Simulation summary

Tl₃AsO₄(13-40) surface in P6₃ by r²SCAN => surface formation energy 0.2 J m-2
Pb₁₅MgZr₁₆O₄₈ in Imm2 by HSE06 => heat of formation -2.6 eV per atom